Simulation summary

PET-MAD-S 1.6 (machine-learned potential) gives a substitutional Zr impurity at the Ti site (next to 6 Al and 6 Ti) in TiAl (space group #51) (1/16 substitution) a substitution energy of 0.30 eV.

SevenNet-l3i5 (machine-learned potential) gives a substitutional C impurity at the Se site in 2H-TaSe2 (1/16 substitution) (remark: doubtful: it includes the strain energy of another functional's geometry) a substitution energy of 3.22 eV.